When the (10-11) surface of LaC8 (P6/mmm) (6.3 Å film) is calculated with r2SCAN+D3(BJ), the surface energy is 1.52 J/m2.